## Ti3Co2Cu [P4/mmm], +1.5% biaxial strain in the (001) plane
rMS-RPBEl results
calculated VBM–CBM gap: 0.00 eV

## ordered Mo0.5W0.5O3 [No. 2]
DFT-r2SCAN results
V/N: 13.2 Å³ per atom